Within PBEsol (partly with r²SCAN force constants) + T-matrix and Boltzmann transport, a Br dopant on an As site in indium arsenide (InAs) (1×10²⁰ cm⁻³ of defects in the +2 charge state, neglecting phonon-carrier scattering) (remark: the same calculation in r2SCAN missed its lab check on dopants that give free carriers; the defect's scattering is probably a little low; the host's gap nearly or wholly closes in this functional) is found to have a κL (300 K, defect IFC perturbation only) of 11.9 W/m-K.
A Zn atom (bonded to 4 O at 1.93 to 2.05 Å) in amorphous indium zinc oxide with an atomic In:Zn ratio of 1:5 (defect-free, melt-quenched sample 3) was studied in DFT-r2SCAN (remark: such values missed their lab check; a learned potential made the glass), where its ⁶⁷Zn quadrupolar coupling constant C_Q equals -26.4 MHz and its EFG asymmetry parameter η equals 0.43.
Ir on Zr's site in monoclinic ZrO2 (P21/c) (net spin 1 μB at charge 0 and 0 μB at charge -1) was studied in DD-r²SCAN (remark: the host also self-traps holes; from an extrapolated curve; such barriers missed their lab check, and real ones can be far lower), where its classical barrier for hole capture at charge state -1 (configuration-coordinate diagram) equals 1.46 eV.
gaseous BCl(iPr-amd) (name: chloro(N,N'-diisopropylacetamidinato)boron) was studied in ωB97M-V//ωB97X-D3(BJ) (remark: not checked against measurements), where its EA (adiabatic) equals 0.60 eV.
Within DD-r²SCAN, a W dopant on an In site in indium phosphide (InP) (spin-polarized, total moment 2 μB at charge state +1 and 1 μB at charge state 0) (remark: such values missed their lab check) is found to have a vertical transition energy for radiative electron capture, initial charge state +1 of 0.13 eV, a vertical optical ionization energy, electron to the conduction band, initial charge state 0 of 0.32 eV, a vertical optical emission energy, defect to valence band, charge 0 before capture of 1.16 eV and a vertical optical ionization energy, hole to the valence band, initial charge state +1 of 1.35 eV.
the product complex of the gas-phase ligand exchange WH2Cl3 + AlH3 → WH3Cl2 + AlH2Cl (doublet) was studied in ωB97X-V, where its length of the extra tungsten-aluminum bond connecting the two reaction partners equals 2.92 Å, its MBO of the extra W–Al bond between the two reactants equals 0.28, its length of the extra tungsten-hydrogen bond connecting the two reaction partners equals 1.83 Å, its MBO of the extra W–H bond between the two reactants equals 0.49, its length of the extra chlorine-aluminum bond connecting the two reaction partners equals 2.30 Å and its MBO of the extra Cl–Al bond between the two reactants equals 0.64.
a ferroelectric Pca2_1 HfO2(001) film sandwiched between Au(111) electrodes under short-circuit conditions (8 cation layers, mismatch taken up by straining the fcc Au, abrupt interfaces, no domain walls, P = 0 taken at cubic fluorite) was studied in TASK on r²SCAN+rVV10 geometries (remark: not checked against measurements; an electrode reconstructed), where its out-of-plane electric field in the film (negative when opposite to the polarization) equals 0.8 MV/cm.
Within DFT-PBEsol, a MgO/ZnO superlattice (rock salt, (110) orientation) (1 + 1 cation monolayers per repeat, unstressed cell, P4/mmm, pseudocubic axes (a ≤ b), single domain, 0 K, clamped (fixed strain)) (remark: not checked against measurements; r2SCAN+rVV10 misses the rise in permittivity seen in real (Be,Mg)O films) is found to have a k value normal to the layers between fields of ±1 MV/cm of 16.6, a field-induced out-of-plane polarization at 1 MV/cm of 1.38 μC cm⁻² and an energy storage density at 1 MV/cm perpendicular to the layers of 0.69 J/cm³.
Within PBEsol on HSE06 geometries, an As–Cl defect pair (As_Si–Cl_C) in 4H-silicon carbide (4H polytype, charge -1, spin 1/2, on the hexagonal site of C and the hexagonal site of Si, about C1 symmetry, nucleus: C with 4 Si at 1.84 to 1.89 Å, 1.84 Å from the atom with the most spin) is found to have an isotropic ¹³C hyperfine coupling constant of 24.0 MHz, an anisotropic ¹³C HFC A_aniso (A∥ = A_iso + 2A_aniso) of 2.01 MHz and an atomic spin population (Voronoi partitioning) of 0.029 electrons.
Within HSE06 ΔSCF on r²SCAN geometries, a Hf–vacancy defect pair (Hf_Al–V_Al) in rhombohedral lanthanum aluminate (charge -2, atom: Hf with 6 O at 1.96 to 2.03 Å, part of the defect) (remark: such values missed their lab check, which had only other elements; the frozen core may make Hf's shifts 10 to 20% too large) is found to have a ΔEB(Hf 4f) relative to Hf_Al (q = +1) of -0.55 eV.
An Ag dopant on a Ti site in tetragonal strontium titanate (spin-polarized, total moment 1 μB at charge state -2 and 0 μB at charge state -3) was studied in HISS + one-dimensional multiphonon theory with HSE06 coupling (remark: depends on the cell's size; may include a distortion of the host itself; from an extrapolated curve; other routes probably dominate; such values missed their lab check badly, and real capture can be far faster), where its direct multiphonon-emission cross section for valence-band hole capture at room temperature, q = -3 equals 1.2e-20 cm².
A surface Si atom (bonded to 3 N, and to O of the adsorbate; 0.5 Å above the adsorbate-free surface's top heavy atom) beside intact adsorbed acetic acid on β-Si3N4 (10-10) surface without adsorbates (surface coverage 0.76 nm⁻²) was studied in HSE06 ΔSCF on r²SCAN+rVV10 geometries (remark: its lab check passed, but had no case like this; at best metastable, as a reacted form is lower; a bond of the surface opens), where its Si 2p3/2 core ionization energy (relative to the vacuum level of the surface with no adsorbate, calibrated using one experimental peak) equals 107.66 eV and its Si 2p3/2 binding energy shift relative to the substrate peak equals 0.22 eV.
V_O in a Ti3AlC(001)/m-HfO2(001)/Ti3AlC(001) stack (4-fold Hf-coordinated site in m-HfO2, 6.7 Å from the electrode's outermost plane at interface 2, 7.5×10¹³ cm⁻²) was studied in DFT-HSE06 (remark: one site in one model; includes a false magnetism of the electrode; not checked against measurements), where its defect formation energy for electrons exchanged with the electrode Fermi level, with respect to O2 molecules equals 6.42 eV, its ΔE(O at this site → O interstitial inside the metal electrode), negative if downhill equals 2.43 eV, its energy cost of moving oxygen from this site into an existing carbon vacancy in the electrode (negative when favourable) equals 1.15 eV and its ΔE_seg of O from this site to the nearer interface (negative = favourable) equals 1.11 eV.
Ti on Hf's site next to interstitial Li in monoclinic HfO2 (P21/c) (charge 0, spin 1/2, about C1 symmetry, nucleus: Ti with 7 O at 2.02 to 2.41 Å and 1 Li at 2.31 Å, part of the defect and with the most spin) was studied in PBEsol on HSE06 geometries (remark: not checked against measurements), where its e²qQ/h of ⁴⁷Ti equals -50.5 MHz.
Within DD-r²SCAN, La on Al's site next to La on Al's site in α-Al2O3 (R-3c) (in its lowest form at each charge) (remark: not checked against measurements) is found to have an Ω_rel for q = -1 with EF at the valence-band maximum of 38.5 Å3 and a ΔV_rel (q = -1, EF = EC) of 30.5 Å3.
the surface reaction H2(ad) → 2 H(ad) on Ir(211) with coadsorbed CH2CHCH2 (1.8 nm⁻²) (A = 1.09 nm²) was studied in RPBE//rev-vdW-DF2 (remark: it may split as it lands; the saddle is mainly another motion than the bond's breaking), where its activation energy (Ea) relative to the adsorbed reactant state equals 0.34 eV.
Within DD-PBE0, H interstitial in amorphous In-Ga-Zn-O (In:Ga:Zn = 5:1:6) (sample #3 (162 atoms), Fermi level at the CBM, relative to ½H2) (remark: a learned potential made the glass; the activation energy is too high, to judge by measurements) is found to have an E_form,min + E_mig (long-range), charge +1 of 0.15 eV.
Within r²SCAN ΔSCF on r²SCAN+rVV10 geometries, a surface Si atom (bonded to H, Si and Ge, and to C of the adsorbate; level with the adsorbate-free surface's top heavy atom) beside intact adsorbed CH2 on Si0.5Ge0.5(100)-(2×1), with one H on each dimer atom (coverage 0.82 per nm²) (remark: one random arrangement of the alloy; partly dissociated, with a bond stretched by over 18%; at best metastable, as a reacted form is lower; a bond of the surface opens) is found to have a ΔBE_initial(Si 2p3/2) vs. substrate peak of -0.05 eV and a final-state contribution to the Si 2p3/2 core-level shift relative to the substrate peak of 0.48 eV.
Within DFT-HSE06, an Y dopant on a Zr site in zircon (ZrSiO4) (charge +1, spin 1, about C1 symmetry, nucleus: O with 1 Si at 1.66 Å and 2 Zr at 2.22 to 2.29 Å, 6.87 Å from the atom with the most spin) (remark: the sign means little, as η is near 1) is found to have a ¹⁷O NQCC of 4.20 MHz and an EFG asymmetry parameter η of 0.96.
An Ir dopant on a Si site in silicon carbodiimide nitride (Si2CN4) (Aea2) was studied in DFT-r2SCAN, where its Q_Bader(Ir), q = -4 equals 0.56 e.
Within rev-vdW-DF2, the band of the Ti-Cl stretch of Cl bonded to Mo and Ti (one mode per cell) at the reacting site before the step TiCl2* → TiCl* + Cl* (earlier: TiCl4 dissociates at its bond to Cl, then the fragment gives Cl to the face) on clean Mo(110) (simulation cell of 1.1 nm²) (remark: such values missed their lab check in r2SCAN+rVV10) is found to have a harmonic wavenumber of 352 cm^-1.
An O atom (bonded to 1 Ga and 3 Zn; 3.61 Å from the defect) at an O vacancy with one H 2.9 Å away (charge -1; as H on metal; the missing O was bonded to 1 Ga and 2 Zn; the metals nearest to the vacant site are Ga at 1.5 Å, Zn at 1.7 Å, Zn at 1.8 Å, Zn at 2.7 Å and Ga at 3.3 Å) in a-In–Ga–Zn–O with cation ratio In:Ga:Zn = 1:3:6 was studied in DFT-r2SCAN (remark: not checked against measurements; a learned potential made the glass; metals trap two of the electrons, and in HSE06 such forms are almost never as stable as charge +1; without the cell's charged background, about 0.2 eV higher per unit of positive charge; with the core hole its sign may differ), where its initial-state O 1s core-level binding energy shift relative to the O average in the defect-free film equals -0.23 eV and its O 1s binding energy shift in the initial-state approximation, relative to the same atom without the defect equals -0.06 eV.
Within binary-encounter-Bethe (BEB) theory on G0W0 levels//ωB97X-D3(BJ), gaseous AsMe3 (name: trimethylarsine) (remark: not checked against measurements) is found to have a Maxwell-averaged electron ionisation rate coefficient ⟨σv⟩ at Te = 2 eV of 5.1e-16 m³/s, a Maxwell-averaged electron ionisation rate coefficient ⟨σv⟩ at Te = 3 eV of 3.7e-15 m³/s, a Maxwell-averaged electron ionisation rate coefficient ⟨σv⟩ at Te = 5 eV of 2.2e-14 m³/s and a Maxwell-averaged electron ionisation rate coefficient ⟨σv⟩ at Te = 10 eV of 1.1e-13 m³/s.
Within DFT-PBEsol, the band of the O-H stretch of hydrogen-bonded OH bonded to Si (2 modes per cell) at the reacting site before the step Hf-O-H* + GaMe3 → Hf-O-GaMe2* + CH4 (earlier: HfCl4 binds at O-H and loses Cl as HCl, then H2O replaces the grafted group's Cl with OH, releasing HCl (three times)) on Q³ α-cristobalite SiO2(101) surface (4.9 SiOH nm⁻²) (simulation cell of 1.6 nm²) (remark: such values missed their lab check in r2SCAN+rVV10) is found to have an intensity-weighted harmonic frequency ΣI_iω_i/ΣI_i of 3069 cm^-1.
An O atom (bonded to 3 In and 1 Zn; 2.79 Å from the defect) at an O vacancy holding two H (charge 0; as two H on metals; the missing O was bonded to 3 In; nearest metals In at 2.0 Å, In at 2.1 Å, In at 2.2 Å, In at 3.3 Å and Zn at 3.3 Å) in amorphous In-Zn oxide (In:Zn = 5:1) was studied in DFT-r2SCAN (remark: not checked against measurements; a learned potential made the glass; with the core hole its sign may differ), where its initial-state O 1s core-level binding energy shift relative to the O average in the defect-free film equals 0.08 eV and its O 1s binding energy shift in the initial-state approximation, relative to the same atom without the defect equals 0.13 eV.
the Si–N bond-breaking reaction between OH⁻ and a cluster mimicking silicon nitride (Si(NH2)2(OH)-NHSiH3) under aqueous conditions (microsolvated by 4 extra waters, 1 mol/L etchant, associative route) was studied in PBE0-D3(BJ)/SMD//B3LYP-D4 (remark: this method missed its lab check; ωB97M-V's Si-N barriers are far below those from measured etch rates), where its Gibbs free energy barrier at 25 °C (largest rise from the reactants or any preceding minimum) equals 60.9 kJ/mol and its log10 of the per-bond transition state theory rate in s⁻¹ at 25 °C in 1 M etchant equals 2.1.
An O atom (bonded to 1 In, 1 Ga and 1 Zn; 2.95 Å from the defect) at interstitial H (charge -1; as H on metal; nearest metals Zn at 1.6 Å, In at 1.9 Å, In at 2.8 Å, Ga at 3.1 Å and In at 3.4 Å) in a-In–Ga–Zn–O with cation ratio In:Ga:Zn = 3:2:1 was studied in DFT-r2SCAN (remark: not checked against measurements; a learned potential made the glass; usually not the lowest form at this charge; includes a lasting rearrangement of the glass; without the cell's charged background, about 0.2 eV higher per unit of positive charge; with the core hole its sign may differ), where its initial-state O 1s core-level binding energy shift relative to the O average in the defect-free film equals 0.08 eV and its O 1s binding energy shift in the initial-state approximation, relative to the same atom without the defect equals 0.09 eV.
The adsorbed product of the step Si-H* + Cu(dmap)2 → Si-Cu(dmap)* + Hdmap (dmap = 1-dimethylamino-2-propoxo) on (2×1)-reconstructed Si(100) surface with each dimer atom capped by one H (surface coverage 0.85 nm⁻²) was studied in r²SCAN on r²SCAN+rVV10 geometries (remark: the product may have lower forms), where its ΔE_vac relative to the adsorbate-free surface equals -0.71 eV.
The nearest metal to an H on metal at an O vacancy holding one H (charge -1; with two electrons trapped on metals) in amorphous indium gallium oxide with an atomic In:Ga ratio of 1:2 was studied in HSE06 ΔSCF on r²SCAN geometries (remark: not checked against measurements; a learned potential made the glass; without the cell's charged background, about 0.2 eV higher per unit of positive charge; some sites may ionize in a larger cell; some sites aren't minima in HSE06; some sites include a lasting rearrangement of the glass; most sites are probably less stable than at charge +1), where its mean Ga 2p core-level binding-energy shift over 21 Ga sites (relative to the Ga mean in the defect-free film) equals -0.16 eV, its minimum Ga 2p core-level shift (CLS) across 21 Ga sites, referenced to the mean Ga binding energy in the defect-free film equals -0.56 eV, its Ga 2p BE shift vs. the defect-free film's Ga mean (highest of 21 sites occupied by Ga) equals 0.34 eV, its Ga 2p core-level binding energy shift relative to the Ga average in the defect-free film, averaged over the 12 sites bonded to 3 O and 1 H equals -0.21 eV and its Ga 2p core-level binding energy shift relative to the Ga average in the defect-free film, averaged over the 9 sites bonded to 4 O and 1 H equals -0.10 eV.
Within ωB97X-D3(BJ), the transition state of the gas-phase ligand exchange MoH2(EtCp)2 + Zn(C2H5)2 → MoH(C2H5)(EtCp)2 + ZnH(C2H5) (on the singlet potential energy surface) is found to have a distance between the Mo and H atoms of the bond being broken of 2.71 Å, a bond order (Mayer) of the Mo–H bond undergoing cleavage of 0.15, a distance between the Zn and C atoms of the bond being broken of 2.06 Å, a bond order (Mayer) of the Zn–C bond undergoing cleavage of 0.72, a Mo···C separation in the nascent bond of 3.16 Å and a Mo–C Mayer bond order (forming bond) of 0.21.
Within DFT-HSE06, a Ni dopant on a Ga site in ordered Ga0.75Al0.25P (P-43m) (alloy with ordered site occupancies) is found to have a closest nickel–phosphorus distance, charge state 0 of 2.28 Å, a Δr(Ni) from the lattice site, q = 0 of 0.01 Å, a closest nickel–phosphorus distance, charge state -1 of 2.31 Å, a Δr(Ni) from the lattice site, q = -1 of 0.13 Å, a closest nickel–phosphorus distance, charge state -2 of 2.28 Å and a Δr(Ni) from the lattice site, q = -2 of 0.07 Å.
Within DFT-r2SCAN, Y_Hf in an amorphous HfO2/amorphous SiO2 stack between TiN(001) electrodes with 1.7 excess O per nm² (site 2.6 Å from the electrode's outer plane (interface 1, amorphous HfO2), 1 N + 6 O neighbours, 8.6×10¹³ /cm²) (remark: one site in one model) is found to have a Bader electrons gained by the electrode from the defect of -0.49, a shortest bond distance from the Y atom, to a neighboring O of 2.150 Å and an atoms-in-molecules (AIM) net charge on the yttrium atom of 2.18 e.